| formula | theory | Co-Cl distance to the leaving ligand in the reactant [Å] | total Wiberg-Mayer bond order to the leaving ligand | relaxed force constant of the bond that breaks [N/m] | Bader charge on the leaving ligand in the reactant [e] | electronic dissociation energy to unrelaxed fragments [kJ/mol] |
|---|---|---|---|---|---|---|
| the gas-phase reaction CoCl2 → CoCl + Cl | PBE0-D3(BJ) | 2.078 | 0.70 | 259 | -0.56 | 427 |
| gas-phase reaction CoCl3 → CoCl2 + Cl | PBE0-D3(BJ) | 2.083 | 0.80 | 258 | -0.45 | 244 |